Computed values

We ran rMS-RPBEl on the (11-20) surface of ScHfN (P3m1) (4.8-Å-thick slab) and found that its computed band gap E_g is 0.00 eV.
We ran HSE06 on the (001) surface of ordered Hf0.5Ti0.5WO4 (Immm) (6.9-Å-thick slab) and found that its computed band gap E_g is 0.00 eV.
We ran HSE06 on ScO (R-3m) and found that its computed band gap E_g is 0.00 eV.
We ran PBEsol on a slab cut parallel to the (0001) plane of Mg3La (~8 Å thick, outermost La replaced by Sc) and found that its computed band gap E_g is 0.00 eV.
When Ba2Bi2O2Te3 (C2/m) is calculated with HSE06, the computed band gap E_g is 1.70 eV.
When the (10-10) surface of Sc2Ni3Zn (P63/mmc) (12.9 Å film) is calculated with r2SCAN, the computed band gap E_g is 0.00 eV.
We ran HSE06 on the (110) surface of Ta5Pt (C2/m) (9.5 Å film) and found that its computed band gap E_g is 0.00 eV.
When BaNiZnAs2 (I-4m2) is calculated with vdW-DF, the computed band gap E_g is 0.00 eV.
We ran mBEEF on a 2D form of ordered In0.5Ga0.5S (Cm) (2 monolayers) and found that its computed band gap E_g is 2.28 eV.
We ran HSE06 on the (001) surface of PoSe3 (Im-3m) (8.8-Å-thick slab) and found that its computed band gap E_g is 0.00 eV.
We ran PBEsol on the (100) surface of Rh3Al (I4/mmm) (3.8-Å-thick slab) and found that its computed band gap E_g is 0.00 eV.
When the (10-10) surface of Co3AuSn2 (P-3m1) (7.5-Å-thick slab) is calculated with PBEsol+SOC, the computed band gap E_g is 0.00 eV.
When Ta2CN (P-6m2) is calculated with r2SCAN, the computed band gap E_g is 0.00 eV.
When the (11-20) surface of RuRh2 (P-3m1) (4.0-Å-thick slab) is calculated with MS-PBEl, the computed band gap E_g is 0.00 eV.
When the (010) surface of TiBi2 (Fddd) (10.1-Å-thick slab) is calculated with HSE06, the computed band gap E_g is 0.00 eV.
We ran HISS on the (11-20) surface of BeZn4S5 (R3m) (7.4-Å-thick slab) and found that its computed band gap E_g is 4.38 eV.